First-principles data

InPt4La(110) surface [F-43m] by DFT (r2SCAN) -> work function 3.98 eV
Au2Hf(211) surface [I4/mmm] by DFT (r2SCAN) -> work function 4.57 eV
FeTiSb(114) surface [P4_2/mmc] by DFT (r2SCAN) -> work function 4.19 eV
SnIr18Ni8(310) surface [Immm], spin-restricted by DFT (r2SCAN) -> work function 4.94 eV
GaV8C4(201) surface [C2/m] by r²SCAN+rVV10 -> work function 4.15 eV
WC-type MoN [P-6m2], (0001) surface by DFT (r2SCAN) -> work function 5.80 eV [expt.: MoN (phase not stated): work function 5.33 eV (capacitor top electrode material)]
ReHf(110) surface [Fd-3m] by DFT-PBEsol -> work function 4.30 eV
OsW6NbTa2(105) surface [P4/mmm] by DFT (r2SCAN) -> work function 4.73 eV